r²SCAN run on Sr8N4O [#216], (001) surface plane, 16.2 Å film finished: surface energy = 0.48 J/m2